MgZn4O5 in I-4m2, +3% biaxial strain in the (110) plane; PBEsol; conduction-band effective mass 0.17 m_0
tetragonal Li2SrTa2O7 in No. 139, with the lattice vectors of Li2CaTa2O7; r2SCAN; conduction-band effective mass 0.44 m_0